Compound; Method; Remark; Result
individual Mo adatom on the TiN(111) slab whose next-layer N sites are saturated with adsorbed NH; r2SCAN+rVV10; "a lower site may have been missed; the adatom is metastable, as it's lower once it enters or rearranges the surface; it has partly or wholly broken a bond of the surface; an idealized termination"; "shortest adatom–H bond length at the global-minimum site 1.78 Å; height above the topmost atom of the clean surface at the most stable adsorption site -0.03 Å; Bader charge at the preferred adsorption site 1.45 e; abs(ms) of the adatom from Hirshfeld partitioning, lowest-energy adsorption site 0.00 μB"
a single Pt adatom on diamond(111), with one H on each top C atom; r2SCAN+rVV10; -; "nearest-neighbour distance to H at the saddle point for the most facile hop 1.61 Å; perpendicular height at the transition state for the most favourable hop, referenced to the clean surface's highest atom 1.35 Å; atoms-in-molecules (AIM) charge at the saddle point of the minimum-barrier hop -0.23 e; abs(ms) of the adatom from Hirshfeld partitioning, saddle point of the lowest-barrier hop 0.00 μB"